Within MACE-MPA-0 (machine-learned potential), FePd4 (I4/m) is found to have a lowest optical phonon at the zone centre (negative if imaginary) of 110.5 cm⁻¹. Within r2SCAN, Pt3Sn2 (Cmcm) is found to have a density of states within about 0.4 eV of the Fermi level of 0.369 states/eV per atom. An atomically thin sheet of MgCd2Cl6 (C2/m, no. 12) (3 layers) was studied in TASK, where its ionization potential equals 8.5 eV. Within LDA, Y8BTe4S3 (R-3m) is found to have a density of states within about 0.4 eV of the Fermi level of 0.337 states/eV per atom. Within PET-OMat-S+D3(BJ) (machine-learned potential), ordered In0.8Al0.2As0.2Sb0.8 (Cm, no. 8) is found to have a volume of 32 Å³ per atom. Within rVV10, MnCoSe2 (P-4m2, no. 115) (remark: doubtful) is found to have a volume of 20 Å³ per atom. The (001) face of Ca4Mg (P-42_1c, no. 114) (11.5 Å film) was studied in HISS (remark: doubtful: it includes the strain energy of another functional's geometry), where its surface energy equals 0.6 J/m². Hf4O (Fdd2, no. 43) was studied in MACE-MPA-0 (machine-learned potential), where its shear modulus (Hill average) equals 55.05 GPa, its Young's modulus (Hill average) equals 147.6 GPa, its Poisson's ratio (Hill average) equals 0.341, its longitudinal speed of sound in a polycrystal equals 4.161 km/s, its transverse speed of sound in a polycrystal equals 2.045 km/s and its elastic Debye temperature equals 258.9 K. ordered Ga0.4Al0.6N (C2/m, no. 12) was studied in PBEsol (remark: doubtful), where its mean electron mass equals 0.35 electron masses. The (110) face of ordered Ta2W2.5Mo0.5 (P4/mmm, no. 123) (9.0 Å film) was studied in EAM (force field), where its surface energy equals 2.2 J/m². Within r2SCAN, neutral antisite nickel on the yttrium sublattice in Y2Ir3NiAl4 (P-4m2, no. 115) (30-atom cell, from the pure elements) is found to have a defect formation energy of 3.9 eV. GdTlTe2 (R-3m) was studied in PBEsol+SOC, where its net moment equals 1.7 μB per atom. Substitutional tin on the aluminum site in RuNiGaAl (Pmmm, no. 47) (1 in 8) was studied in r2SCAN, where its lattice constant a equals 3.039 Å, its lattice constant b equals 4.117 Å, its lattice constant c equals 4.109 Å, its mean distance from the doped site to its 8 nearest neighbours equals 2.602 Å and its change in volume per atom equals 1.903 %. Within rVV10, B2 VRu is found to have a density of states within about 0.2 eV of the Fermi level of 1.663 states/eV per atom and a mean Fermi velocity of 3.024 10⁵ m/s. Within r2SCAN, a neutral Sr interstitial in SrPbTeO6 (P312) (27-atom cell) is found to have a largest shift of a host atom of 1.974 Å. Within BLYP, ScPdP (Pnma) is found to have a computed band gap of 0.0 eV. Within r2SCAN+SOC, neutral antisite zinc on the hafnium sublattice in ordered Hf0.5Zr0.5Zn (P4/mmm, no. 123) (32-atom cell, from the pure elements) is found to have a defect formation energy of 0.7 eV. Within HSE06, the (100) face of GaAl2BN4 (I-4, no. 82) (4.2 Å film) is found to have an electron affinity of 3.3 eV. Within HSE06, the (111) face of VMo (Fd-3m, no. 227) (10.5 Å film) is found to have a computed band gap of 0.0 eV. Within r2SCAN, P substituting for S (site 2 of 3) in Sn4Ge4S3Se5 (Pm) (1 in 6) (remark: doubtful: it includes the strain energy of another functional's geometry) is found to have a substitution energy of 1.5 eV. Within vdW-DF3-opt2, substitutional niobium on the tungsten site (next to 1 Ge and 9 Si) in ordered W0.75Mo0.25Ge0.25Si1.75 (Imm2, no. 44) (1 in 9) is found to have a density of states within about 0.4 eV of the Fermi level of 0.190 states/eV per atom. Within MS1, a neutral vacancy on the bismuth sublattice in K4Ag2SbBi (Amm2, no. 38) (32-atom cell) (remark: doubtful: the moment doesn't fit the electron count, so bands are partly filled on this k-mesh) is found to have a net spin moment of the cell of 0.750 μB and a largest spin moment on one atom of 0.019 μB. A neutral native selenium interstitial in ordered ZnS0.375Se0.5Te0.125 (Pm, no. 6) (32-atom cell, from the pure elements) was studied in PBEsol+D3(BJ) (remark: doubtful: it includes the strain energy of another functional's geometry), where its defect formation energy equals 1.8 eV. A neutral native gallium interstitial in GaB4P5 (R3m, no. 160) (40-atom cell, from the pure elements) was studied in HSE06 (remark: doubtful: it includes the strain energy of another functional's geometry), where its defect formation energy equals 4.9 eV. YPSe4 (P-1, no. 2) was studied in optB88-vdW, where its computed widest gap near the Fermi level equals 1.143 eV and its computed gap between filled and empty levels equals 1.143 eV. Within r2SCAN+SOC, Nb6MoSn (Pm-3) is found to have a density of states within about 0.4 eV of the Fermi level of 0.700 states/eV per atom. Within PBEsol, the (11-20) face of RbCrF6 (R-3, no. 148) (7.5 Å film) is found to have a work function of 7.3 eV. ScHfRuCo (F-43m, no. 216) was studied in MACE-MPA-0 (machine-learned potential), where its energy of formation equals -0.6 eV per atom. Within PBEsol, WRuNiSi3 (R3m, no. 160) is found to have a lowest optical phonon at the zone centre (negative if imaginary) of 94.56 cm⁻¹. Within GW (G0W0@r2SCAN), substitutional platinum on the niobium site in Nb2O5 (C2/m, no. 12) (1 in 8) is found to have a computed widest gap near the Fermi level of 2.400 eV and a computed gap between filled and empty levels of 2.400 eV. When undoped Nb2O5 (phase not stated) is measured, the band gap is 3.4 eV (approximate). The (010) face of K2W2O7 (P2_1/c, no. 14) (6.9 Å film) was studied in r2SCAN, where its computed smallest direct gap equals 3.447 eV. The (010) face of ScIn3S6 (P2_1/m, no. 11) (5.7 Å film) was studied in LDA (remark: doubtful: it includes the strain energy of another functional's geometry), where its surface energy equals 0.6 J/m².